First-principles data

When YSbS [Pmmn] (on the lattice of YAsS) is calculated with PET-OMAD-S (machine-learned potential), the bulk modulus B0 is 136 GPa.
When Mg4Cd4S7Se [P3m1] is calculated with PET-OMat-S+D3(BJ) (machine-learned potential), the bulk modulus B0 is 57 GPa.